Calculated properties

Hg2Se (space group C2/c) by DFT-HSE06 -> calculated electronic band gap 0.00 eV